First-principles data

Within LDA, the Sc-Ni-Al compound ScNiAl2 in Cmcm is found to have an average volume per atom of 15.1 Å³ per atom. the Pd-Cu compound PdCu5 in P-62m was studied in BEEF-vdW, where its average volume per atom equals 13.0 Å³ per atom.